DD-PBE0 gives interstitial O in amorphous In-Ga oxide (In:Ga = 1:5) (at a site where it rests at charge 0 as a peroxide ion, with O bonded to Ga at 1.86 Å, Ga at 2.35 Å, and O bonded to Ga at 2.04 Å, Ga at 2.19 Å, In at 2.32 Å, Fermi level at the conduction band minimum, against ½O2) (remark: a learned potential made the glass; not checked against measurements, and a related check on crystals missed; a single hole may be bound too weakly; one site in one model; includes a lasting rearrangement of the glass) an E^f (q = -1) of -0.58 eV.